Calculated properties

Task: estimate the DFT (r2SCAN) result for the recoil ejection of HfF from the surface of F-modified a-HfO2 (O → 2 F, 10.0 per nm²), initially bare (outward-normal kick to the whole HfF group incl. shared ligands, 3 Hf-O, 2 Hf-F and 1 F-Hf bonds to the surface, Hf 3.39 Å below the highest atom, 1.19 nm² cell, 0 K) (remark: a learned potential made the glass).
Answer: mean length of its Hf-O bonds to the surface before the kick 2.04 Å, mean length of its Hf-F bonds to the surface before the kick 2.06 Å, fluorine–hafnium bond length to the surface before the kick 2.18 Å, d(Hf-F) within the group, prior to the kick 2.02 Å, summed Bader atomic charges of the moiety before the momentum kick 1.98 e and q(Hf) of the kicked atom (Bader partitioning, before recoil) 2.70 e